Simulation summary

Cs$_{3}$Hg$_{2}$Cl$_{7}$ (space group I4/mmm) / r2SCAN+rVV10 / m$_{e}$* (∥ ab) 0.33 m₀ / electron effective mass along [001] 1.6 m₀
La$_{2}$AgCuO$_{2}$Te$_{2}$ (space group P$\bar{4}$m2) / r2SCAN / m$_{e}$* (∥ ab) 1.7 m₀ / electron effective mass along [001] 0.87 m₀
C$_{6}$H$_{24}$Cl$_{6}$N$_{3}$Sb (space group P$\bar{1}$) / r2SCAN+rVV10 / electron effective mass along [1$\bar{1}$0] 3.5 m₀
Fe$_{4}$(PO$_{4}$)$_{3}$(OH)$_{3}$ (space group C2/c) / r2SCAN+U / electron effective mass along b 33 m₀ / m$_{e}$* (28° from [101]) 44 m₀
Rb2LiInAs2 (space group Ibam) / r2SCAN+rVV10 / electron effective mass along [001] 0.16 m₀ / effective mass of electrons along the crystallographic a axis 0.17 m₀ / electron effective mass along b 0.19 m₀
Cu$_{10}$Te$_{4}$S$_{13}$ (space group Cm) / r2SCAN / electron effective mass along b 0.71 m₀ / electron m* at 5° relative to the a–b plane normal 0.73 m₀ / m$_{e}$* at 5° from a 2.6 m₀
LiSr$_{2}$CeTe$_{4}$ (space group P2/m) / r2SCAN+rVV10 / electron effective mass along [101] 0.42 m₀ / electron effective mass along b 0.52 m₀ / electron effective mass along [10$\bar{1}$] 4.2 m₀
RbKVCl$_{6}$ (space group C2) / r2SCAN+U+rVV10 / electron effective mass along [001] 4.1 m₀ / electron effective mass along b 22 m₀ / effective mass of electrons along the crystallographic a axis 23 m₀
ZnNiPdO$_{4}$ (space group Imma) / r2SCAN+U / electron effective mass along [001] 0.50 m₀ / effective mass of electrons along the crystallographic a axis 0.55 m₀ / electron effective mass along b 0.70 m₀
β-cryolite (sodium aluminum fluoride) (space group Immm) / r2SCAN / electron effective mass along b 0.59 m₀ / electron effective mass along [001] 0.60 m₀ / effective mass of electrons along the crystallographic a axis 0.60 m₀
KNaThF6 (space group P-3) / r2SCAN / m$_{e}$* (∥ ab) 7.3 m₀
C$_{18}$H$_{14}$Cl$_{2}$N$_{2}$O$_{2}$ (space group P$\bar{1}$) / r2SCAN+rVV10 / m$_{e}$* at 8° from a 5.6 m₀ / conduction-band effective mass 3° off the ac-plane normal 10 m₀ / m$_{e}$* at 19° from c 22 m₀
LiAgCaCl$_{4}$ (space group Imma) / r2SCAN / electron effective mass along b 0.40 m₀ / electron effective mass along [001] 0.51 m₀ / effective mass of electrons along the crystallographic a axis 0.55 m₀
alpha-beryllium bromide / r2SCAN+rVV10 / electron effective mass along [001] 0.49 m₀ / effective mass of electrons along the crystallographic a axis 0.54 m₀ / electron effective mass along b 0.63 m₀
Cs$_{2}$Sn$_{2}$Ge$_{2}$O$_{7}$ (space group P$\bar{3}$m1) / r2SCAN / m$_{e}$* (∥ ab) 0.51 m₀ / electron effective mass along [001] 1.7 m₀
C$_{6}$H$_{5}$N$_{3}$OS (space group P2$_{1}$) / r2SCAN+rVV10 / effective electron mass at 2° to the a* axis 13 m₀ / electron effective mass along b 20 m₀